gas-phase dissociation PH(NMe2)⁺ → PH + NMe2⁺ (rearranged); ωB97M-V//ωB97X-D3(BJ) (remark: not checked against measurements); dissociation energy (T = 0 K): 2.11 eV
gas-phase dissociation Sc(NH2)(OiPr)2⁺ → Sc(OiPr)2 + NH2⁺; ωB97M-V//ωB97X-D3(BJ) (remark: not checked against measurements); dissociation energy (T = 0 K): 7.20 eV
gas-phase dissociation SbCl3(PMe3)⁻ → SbCl2(PMe3) + Cl⁻; ωB97M-V//ωB97X-D3(BJ) (remark: not checked against measurements); dissociation energy (T = 0 K): 1.22 eV
gas-phase dissociation CrCp(NH2)⁺ → Cr(NH2)⁺ + Cp; ωB97M-V//ωB97X-D3(BJ) (remark: not checked against measurements); dissociation energy (T = 0 K): 3.82 eV